Calculated properties

DFT-HSE06 predicts that chromium diphosphide in C2/m has a calculated band-gap energy of 0.00 eV. DFT-HSE06 predicts that C8H18Cl2Cu2S2 in P2_1/c has a calculated band-gap energy of 4.73 eV.